| Formula | Space group | Functional | Remark | Formation energy referenced to the P21/m phases of AuSb and AuIn [meV per atom] |
|---|---|---|---|---|
| InAu₄Sb₃ | #8 | TM | doubtful: it includes the strain energy of another functional's geometry | 11.74 |